{"compound": "CsAuZnTe2", "space_group": "Cmme", "method": "HSE06", "highest zone-centre vibration of the computed cell [cm⁻¹]": 191.0}